Computed values

VMo2C2 (vanadium molybdenum carbide) [R-3m, rhombohedral] by r²SCAN -> volume 11.0 Å³/atom
Fe2PdPtTe8 (iron palladium platinum telluride) [C2/m, monoclinic] by SevenNet-0 (machine-learned potential) -> volume 24.4 Å³/atom